Calculated properties

- Hg8Mg2S9Se [P-4m2, No. 115]: r²SCAN+rVV10 volume 25 Å³ per atom
- AcS [Fm-3m, No. 225], no spin: r2SCAN volume 28 Å³ per atom